Computed values

[rVV10] ZrReS4 in C2/m: bulk modulus = 44 GPa
[PBEsol] Zr4CuAs in P4/mcc: bulk modulus = 127 GPa
[r2SCAN] SnGe3STe3 in Pm: bulk modulus = 32 GPa
[PET-OMat-S (machine-learned potential)] CsAuZnTe2 in Cmme: bulk modulus = 15 GPa
[rVV10] ZrPtS3Te in P3m1: bulk modulus = 40 GPa
[EAM (force field)] Co4PtNi8 in C2/m: bulk modulus = 187 GPa
[HSE06] Ag2Al2SeS3 in C2: bulk modulus = 64 GPa
[PBEsol] Mg3Y3CuGe2 in P-62m: bulk modulus = 73 GPa